First-principles data

formula  symmetry  case  theory  remark  result
Ba$_3$Fe$_2$PbO$_9$  P-3m1  -  GGA-PBEsol  not the ground state  cell volume per atom 13.1 Å³/atom
B$_3$N$_2$P  I-4m2  -  PET-MAD-S 1.6 (machine-learned potential)  -  cell volume per atom 7.6 Å³/atom
molybdenum dioxydichloride (MoO$_2$Cl$_2$)  Cc  -  B1WC  -  theoretical minimum vertical band gap 3.245 eV
In$_2$Ga$_5$P$_6$Sb  R3m  -  HSE  -  theoretical minimum vertical band gap 0.636 eV; orientationally averaged effective hole mass (harmonic average) 0.208 m0
K$_2$PdSe$_2$  Immm  -  evGW0@r2SCAN  -  theoretical minimum vertical band gap 2.991 eV
NbMoS$_4$  Pm  -  rVV10  doubtful: the cell and its end members may not have kept one structure  mixing energy relative to MoS$_2$ and NbS$_2$ in the R3m structure 4.658 meV/atom
IrNiCu$_2$Al$_4$  Pmmm  -  r²SCAN  -  density 7.882 g/cm³; ⟨d$_{NN}$⟩ 2.533 Å; lattice parameter a 2.933 Å; unit-cell parameter b 5.876 Å; cell parameter along the c axis 5.941 Å; mean Ir-site bond distance (CN = 14) 2.729 Å
HfTi$_4$VN$_6$  P4/mmm  -  optB88-vdW  doubtful: it includes the strain energy of another functional's geometry  formation energy -1.90 eV/atom
ZrNbN$_2$  P4/mmm  +2.25% shear strain between [110] and [001]  GGA-PBEsol  -  density of electronic states g(E) within roughly 0.2 eV on either side of the Fermi level 0.438 states/eV per atom; ⟨v$_F$⟩ 8.458 10⁵ m/s; strain energy 1.722 meV/atom; shearing stress (τ) 2.389 GPa
BeMg$_3$Te$_4$  Cm  -  PET-OMAD-S (machine-learned potential)  -  formation energy -0.67 eV/atom
ordered Mg$_{0.5}$Zn$_{0.5}$O  R3m  at 4 GPa  PBEsol on HSE06 bands with spin–orbit coupling  -  300 K electron mobility averaged over x, y and z 212.6 cm2/V·s; 300 K electron mobility parallel to the basal plane 214.1 cm2/V·s; c-axis electron mobility μ$_n$ (300 K) 209.6 cm2/V·s
Ge7C  Amm2  -  SOGGA  -  density of electronic states g(E) within roughly 0.2 eV on either side of the Fermi level 0.138 states/eV per atom
TiOsTl$_2$  F-43m  -  BEEF-vdW  -  frequency of the lowest Γ-point optical mode (negative values denote imaginary frequencies) 27.99 cm⁻¹
CsRbLi$_3$I$_5$  Cm  -  GGA-PBEsol  -  relative permittivity ε$_r$ (electronic contribution, averaged over directions) 3.413; static refractive index n(0) averaged over directions 1.847
CoNi$_5$  P-62m  on the lattice of CoPd5  HSE  doubtful: the run may have ended in a false, metastable or unconverged electronic or spin state  density of electronic states g(E) within roughly 0.2 eV on either side of the Fermi level 0.427 states/eV per atom; DOS spin polarization near E$_F$ -40.71 %; largest on-site spin moment 2.199 Bohr magnetons
Ca$_2$Ag  I4/mmm  -  GGA-PBEsol  -  C13 20.16 GPa; C33 41.86 GPa; C44 16.79 GPa; Drude plasma energy ħω_p averaged over directions 4.694 eV; intraband plasma frequency ω$_p$ (E ∥ ab) 4.646 eV; Drude plasma energy ħω_p along the c axis 4.789 eV